Formula & Case & Theory & Remark & Result \\
\hline
loss of a C atom from CCHCCHC* to the Ru(10-11) surface, leaving CHCCHC* + C* & - & rev-vdW-DF2 & - & breaking C–C bond length in the transition state 1.89 Å; ν‡ (magnitude of the imaginary frequency, fixed slab) 261 cm^-1; q_Bader(ads) at the TS -1.54 e; zero-point energy correction to the forward activation energy -0.04 eV \\
elementary step CHCHCH* → C2H2* + CH* on Si-terminated IrSi(011) (b < a < c setting) & - & rev-vdW-DF2 & - & breaking C–C bond length in the transition state 2.01 Å; ν‡ (magnitude of the imaginary frequency, fixed slab) 319 cm^-1; q_Bader(ads) at the TS -1.56 e; zero-point energy correction to the forward activation energy -0.09 eV \\
the reaction cyclo[C(C)CHCHCHCH]* → CHCHCHCHCC* on Mo(110) & - & rev-vdW-DF2 & - & breaking C–C bond length in the transition state 2.00 Å; ν‡ (magnitude of the imaginary frequency, fixed slab) 353 cm^-1; q_Bader(ads) at the TS -1.86 e; zero-point energy correction to the forward activation energy -0.05 eV \\
loss of a C atom from CH3CC* to the Ir(111) surface, leaving CH3C* + C* & - & rev-vdW-DF2 & the saddle has no imaginary mode on a rigid slab; the barrier may be too low, as DFT didn't follow the whole path & breaking C–C bond length in the transition state 1.92 Å; q_Bader(ads) at the TS -0.54 e; zero-point energy correction to the forward activation energy -0.06 eV \\
CHCHCHC(C)C* → CHCHCH* + CCC* on Ni/Si-terminated NiSi(111) & - & rev-vdW-DF2 & - & breaking C–C bond length in the transition state 2.26 Å; ν‡ (magnitude of the imaginary frequency, fixed slab) 270 cm^-1; q_Bader(ads) at the TS -4.17 e; zero-point energy correction to the forward activation energy -0.06 eV \\
the reaction CH3CO* → CH3* + CO* on Rh(111) & - & rev-vdW-DF2 & - & breaking C–C bond length in the transition state 1.87 Å; ν‡ (magnitude of the imaginary frequency, fixed slab) 478 cm^-1; q_Bader(ads) at the TS -0.37 e; zero-point energy correction to the forward activation energy -0.10 eV \\
the reaction CCHCHC* → CHCHC* + C* on Al-terminated θ-CuAl2(001) & - & rev-vdW-DF2 & - & breaking C–C bond length in the transition state 2.19 Å; ν‡ (magnitude of the imaginary frequency, fixed slab) 309 cm^-1; q_Bader(ads) at the TS -4.60 e; zero-point energy correction to the forward activation energy -0.07 eV \\
breakdown of CCCH2CH(O)CC already adsorbed on tungsten (110) into CCCH2CHO* and C2* & - & rev-vdW-DF2 & the barrier may be too low, as DFT didn't follow the whole path & breaking C–C bond length in the transition state 2.35 Å; ν‡ (magnitude of the imaginary frequency, fixed slab) 154 cm^-1; q_Bader(ads) at the TS -3.25 e; zero-point energy correction to the forward activation energy -0.09 eV \\
CH3C(CH2)(CH3)N* → CH3C(CH3)N* + CH2* on Si-terminated Mo3Si(110) & - & rev-vdW-DF2 & - & breaking C–C bond length in the transition state 2.07 Å; ν‡ (magnitude of the imaginary frequency, fixed slab) 264 cm^-1; q_Bader(ads) at the TS -1.79 e; zero-point energy correction to the forward activation energy -0.06 eV \\
dissociation step *CCCC → *CCC + *C on the (110) facet of RhAl terminated by both Al and Rh & - & rev-vdW-DF2 & - & breaking C–C bond length in the transition state 2.10 Å; ν‡ (magnitude of the imaginary frequency, fixed slab) 361 cm^-1; q_Bader(ads) at the TS -2.45 e; zero-point energy correction to the forward activation energy -0.06 eV \\
the reaction CH2C(CH2)N* → CH2CN* + CH2* on Cu(111) & - & rev-vdW-DF2 & - & breaking C–C bond length in the transition state 2.39 Å; ν‡ (magnitude of the imaginary frequency, fixed slab) 214 cm^-1; q_Bader(ads) at the TS -1.06 e; zero-point energy correction to the forward activation energy -0.15 eV \\
cyclo[CCCHCHCH]* → CCHCHCHC* on Si-terminated TaSi2(10-12) & - & rev-vdW-DF2 & - & breaking C–C bond length in the transition state 1.98 Å; ν‡ (magnitude of the imaginary frequency, fixed slab) 325 cm^-1; q_Bader(ads) at the TS -1.90 e; zero-point energy correction to the forward activation energy -0.12 eV \\
the reaction star-C4* → CCC* + C* on Si-terminated C54-TiSi2(111) & star-C4: three bare carbon atoms around a fourth & rev-vdW-DF2 & the surface itself rearranges & breaking C–C bond length in the transition state 2.12 Å; ν‡ (magnitude of the imaginary frequency, fixed slab) 381 cm^-1; q_Bader(ads) at the TS -4.66 e; zero-point energy correction to the forward activation energy -0.05 eV \\
isomerization of cyclic C(CC)CCHCHCH(ads) to CCHCHCHCCC(ads) over Al/Co-terminated CoAl (110) & - & rev-vdW-DF2 & - & breaking C–C bond length in the transition state 2.18 Å; ν‡ (magnitude of the imaginary frequency, fixed slab) 294 cm^-1; q_Bader(ads) at the TS -1.98 e; zero-point energy correction to the forward activation energy -0.07 eV \\
CCHCHC* → 2 CHC* on Ni(111) & - & rev-vdW-DF2 & - & breaking C–C bond length in the transition state 1.98 Å; ν‡ (magnitude of the imaginary frequency, fixed slab) 335 cm^-1; q_Bader(ads) at the TS -1.16 e; zero-point energy correction to the forward activation energy -0.11 eV \\
dissociation step *CH2C → *CH2 + *C on the (100) facet of CoSi terminated by both Co and Si & - & rev-vdW-DF2 & - & breaking C–C bond length in the transition state 2.13 Å; ν‡ (magnitude of the imaginary frequency, fixed slab) 348 cm^-1; q_Bader(ads) at the TS -2.29 e; zero-point energy correction to the forward activation energy -0.09 eV \\